Calculations on KAlSe2 in I4/mcm (+2.4% (001) biaxial strain, out-of-plane dimension fixed) with r²SCAN yield an onset of the high-absorption region (α ≥ 10/μm) of 4.379 eV, a spectral reflectance at 589 nm of 14.93 %, a n at 589 nm of 2.259, a k at 589 nm of 0.000, a n at 193 nm of 2.634 and a k at 193 nm of 1.925.
Calculations on Rb2LaYO4 in P2/m (with the lattice vectors of K2LaYO4) with r²SCAN yield an onset of the high-absorption region (α ≥ 10/μm) of 4.945 eV, a spectral reflectance at 589 nm of 10.47 %, a n at 589 nm of 1.957, a k at 589 nm of 0.000, a n at 193 nm of 2.294 and a k at 193 nm of 0.582.
With HSE, we obtain for NaGaSbH in P63mc an onset of the high-absorption region (α ≥ 10/μm) of 2.279 eV, a spectral reflectance at 589 nm of 30.29 %, a n at 589 nm of 3.410, a k at 589 nm of 0.347, a n at 193 nm of 1.718 and a k at 193 nm of 2.222.
Calculations on LaF3 in P63/mmc with LDA yield an onset of the high-absorption region (α ≥ 10/μm) of 6.543 eV, a spectral reflectance at 589 nm of 7.676 %, a n at 589 nm of 1.766, a k at 589 nm of 0.000, a n at 193 nm of 2.258 and a k at 193 nm of 0.045. When LaF3 (P-3c1) is measured, the refractive index is 1.602 (at 546 nm).
Calculations on InSbSSe2 in P3m1 (uniaxial strain ε = -0.5% along [11-20]) with OFR2 yield an onset of the high-absorption region (α ≥ 10/μm) of 1.630 eV, a spectral reflectance at 589 nm of 45.72 %, a n at 589 nm of 3.993, a k at 589 nm of 2.120, a n at 193 nm of 1.297 and a k at 193 nm of 1.608.
Calculations on Ba3Mg2Cu2As4 in P-3m1 with r²SCAN yield an onset of the high-absorption region (α ≥ 10/μm) of 1.754 eV, a spectral reflectance at 589 nm of 39.66 %, a n at 589 nm of 3.863, a k at 589 nm of 1.400, a n at 193 nm of 1.279 and a k at 193 nm of 2.031.
With LAK, we obtain for Ruddlesden-Popper Ba2ZrO4 in I4/mmm (+3% uniaxial strain along [001]) an onset of the high-absorption region (α ≥ 10/μm) of 4.642 eV, a spectral reflectance at 589 nm of 12.32 %, a n at 589 nm of 2.081, a k at 589 nm of 0.000, a n at 193 nm of 2.202 and a k at 193 nm of 0.974.
Calculations on AgBC4N4 in P-43m with GW (G₀W₀@HSE06) yield an onset of the high-absorption region (α ≥ 10/μm) of 8.195 eV, a spectral reflectance at 589 nm of 4.000 %, a n at 589 nm of 1.500, a k at 589 nm of 0.000, a n at 193 nm of 1.657 and a k at 193 nm of 0.000.
Calculations on chalcopyrite CuAlS2 (biaxially strained by +1% in the (110) plane) with r²SCAN yield an onset of the high-absorption region (α ≥ 10/μm) of 3.356 eV, a spectral reflectance at 589 nm of 20.86 %, a n at 589 nm of 2.681, a k at 589 nm of 0.001, a n at 193 nm of 2.776 and a k at 193 nm of 1.014. Measurements on unstrained CuAlS2 (chalcopyrite, I-42d) find a refractive index of 2.4.
With HSE, we obtain for InGa6P4Sb3 in Cm an onset of the high-absorption region (α ≥ 10/μm) of 2.299 eV, a spectral reflectance at 589 nm of 35.31 %, a n at 589 nm of 3.905, a k at 589 nm of 0.301, a n at 193 nm of 1.378 and a k at 193 nm of 2.837.
With GGA-PBEsol, we obtain for SrBi2PbO6 in R3 (with the lattice vectors of SrBi2TiO6) an onset of the high-absorption region (α ≥ 10/μm) of 2.097 eV, a spectral reflectance at 589 nm of 27.15 %, a n at 589 nm of 3.090, a k at 589 nm of 0.488, a n at 193 nm of 1.888 and a k at 193 nm of 1.540.
Calculations on Li2BaSiO4 in I-42m (biaxially strained by +2% in the (100) plane) with GW (G₀W₀@HSE06) yield an onset of the high-absorption region (α ≥ 10/μm) of 8.518 eV, a spectral reflectance at 589 nm of 6.056 %, a n at 589 nm of 1.653, a k at 589 nm of 0.000, a n at 193 nm of 1.813 and a k at 193 nm of 0.000.
Calculations on Na2CdBr4 in Cmmm (-2.25% uniaxial strain along [001]) with r²SCAN yield an onset of the high-absorption region (α ≥ 10/μm) of 4.744 eV, a spectral reflectance at 589 nm of 9.005 %, a n at 589 nm of 1.857, a k at 589 nm of 0.000, a n at 193 nm of 2.305 and a k at 193 nm of 0.397.
With HSE, we obtain for pyrochlore Lu2Pt2O7 (biaxially strained by -2.4% in the (111) plane) an onset of the high-absorption region (α ≥ 10/μm) of 4.487 eV, a spectral reflectance at 589 nm of 17.75 %, a n at 589 nm of 2.456, a k at 589 nm of 0.000, a n at 193 nm of 2.047 and a k at 193 nm of 1.493.
Calculations on TiRuFeGe in F-43m with r²SCAN yield an onset of the high-absorption region (α ≥ 10/μm) of 1.242 eV, a spectral reflectance at 589 nm of 56.44 %, a k at 589 nm of 2.320 and a n at 193 nm of 1.466.
With vdW-DF2, we obtain for Ca2MgSi2Se7 in P-421m an onset of the high-absorption region (α ≥ 10/μm) of 3.079 eV, a spectral reflectance at 589 nm of 21.74 %, a n at 589 nm of 2.747, a k at 589 nm of 0.000, a n at 193 nm of 1.945 and a k at 193 nm of 1.885.
With evGW@r2SCAN, we obtain for Ca2TiSe4 in Cmmm an onset of the high-absorption region (α ≥ 10/μm) of 2.645 eV, a spectral reflectance at 589 nm of 21.61 %, a n at 589 nm of 2.738, a k at 589 nm of 0.000, a n at 193 nm of 2.066 and a k at 193 nm of 0.904.
With PBE0-1/3, we obtain for AgAuBr4 in C2/m an onset of the high-absorption region (α ≥ 10/μm) of 2.544 eV, a spectral reflectance at 589 nm of 23.80 %, a n at 589 nm of 2.905, a k at 589 nm of 0.000, a n at 193 nm of 2.028 and a k at 193 nm of 0.348.
With MGGAC, we obtain for Ag2CdSnTe4 in I-42m (uniaxial strain ε = +2% along [001]) an onset of the high-absorption region (α ≥ 10/μm) of 1.819 eV, a spectral reflectance at 589 nm of 24.81 %, a n at 589 nm of 2.829, a k at 589 nm of 0.624, a n at 193 nm of 1.684 and a k at 193 nm of 1.996.
Calculations on BTe in Fmm2 with mTASK yield an onset of the high-absorption region (α ≥ 10/μm) of 3.899 eV, a spectral reflectance at 589 nm of 22.88 %, a n at 589 nm of 2.834, a k at 589 nm of 0.000, a n at 193 nm of 1.958 and a k at 193 nm of 2.538.
With evGW0@r2SCAN, we obtain for InZnI3 in C2/m an onset of the high-absorption region (α ≥ 10/μm) of 4.837 eV, a spectral reflectance at 589 nm of 13.48 %, a n at 589 nm of 2.160, a k at 589 nm of 0.000, a n at 193 nm of 2.671 and a k at 193 nm of 1.883.
With GGA-PBEsol, we obtain for cubic double perovskite Sr2AlTaO6 (uniaxial strain ε = +1% along [110]) an onset of the high-absorption region (α ≥ 10/μm) of 4.406 eV, a spectral reflectance at 589 nm of 13.79 %, a n at 589 nm of 2.182, a k at 589 nm of 0.000, a n at 193 nm of 2.007 and a k at 193 nm of 0.573.
Calculations on C5H3ClN2O2 in P1 (under 4 GPa) with HSE06+D3 yield an onset of the high-absorption region (α ≥ 10/μm) of 3.621 eV, a spectral reflectance at 589 nm of 10.95 %, a n at 589 nm of 1.989, a k at 589 nm of 0.000, a n at 193 nm of 1.900 and a k at 193 nm of 0.567.
Calculations on CH6N3O4Re in P-1 (under 6 GPa) with r2SCAN+D3(BJ) yield an onset of the high-absorption region (α ≥ 10/μm) of 4.415 eV, a spectral reflectance at 589 nm of 12.32 %, a n at 589 nm of 2.082, a k at 589 nm of 0.000, a n at 193 nm of 2.063 and a k at 193 nm of 0.591.
Calculations on ordered Ga0.5Al0.5Se in P-6m2 (biaxially strained by -2% in the (0001) plane) with HSE06+D3 yield an onset of the high-absorption region (α ≥ 10/μm) of 3.603 eV, a spectral reflectance at 589 nm of 20.52 %, a n at 589 nm of 2.657, a k at 589 nm of 0.000, a n at 193 nm of 2.511 and a k at 193 nm of 2.225.
Calculations on Y5AgSe8 in I-4 (under +2.25% shear between [001] and [100]) with r²SCAN yield an onset of the high-absorption region (α ≥ 10/μm) of 2.568 eV, a spectral reflectance at 589 nm of 31.25 %, a n at 589 nm of 3.534, a k at 589 nm of 0.059, a n at 193 nm of 1.872 and a k at 193 nm of 1.929.
Calculations on K3Zn2F7 in I4/mmm with evGW@r2SCAN yield an onset of the high-absorption region (α ≥ 10/μm) of 11.75 eV, a spectral reflectance at 589 nm of 2.323 %, a n at 589 nm of 1.360, a k at 589 nm of 0.000, a n at 193 nm of 1.395 and a k at 193 nm of 0.000.
With B1WC, we obtain for ZrTeF2 in Pmmn an onset of the high-absorption region (α ≥ 10/μm) of 2.441 eV, a spectral reflectance at 589 nm of 32.41 %, a n at 589 nm of 3.637, a k at 589 nm of 0.152, a n at 193 nm of 1.363 and a k at 193 nm of 1.597.
With MS-PBEl, we obtain for AsP3 in R3m (biaxially strained by -2.25% in the (0001) plane) an onset of the high-absorption region (α ≥ 10/μm) of 2.534 eV, a spectral reflectance at 589 nm of 32.11 %, a n at 589 nm of 3.590, a k at 589 nm of 0.289, a n at 193 nm of 1.932 and a k at 193 nm of 2.204.
With RS-DDH, we obtain for In2TiF6 in C2/m an onset of the high-absorption region (α ≥ 10/μm) of 3.051 eV, a spectral reflectance at 589 nm of 12.14 %, a n at 589 nm of 2.069, a k at 589 nm of 0.000, a n at 193 nm of 1.791 and a k at 193 nm of 0.795.
Calculations on K4NaLiB2P4 in Cm (at 1 GPa) with GGA-PBEsol yield an onset of the high-absorption region (α ≥ 10/μm) of 2.288 eV, a spectral reflectance at 589 nm of 28.23 %, a n at 589 nm of 3.262, a k at 589 nm of 0.133, a n at 193 nm of 1.713 and a k at 193 nm of 1.621.
Calculations on Ba2MgSeO6 in Fm-3m (biaxially strained by +2.4% in the (001) plane) with DD-r2SCANH yield an onset of the high-absorption region (α ≥ 10/μm) of 5.126 eV, a spectral reflectance at 589 nm of 10.12 %, a n at 589 nm of 1.933, a k at 589 nm of 0.000, a n at 193 nm of 1.984 and a k at 193 nm of 0.168.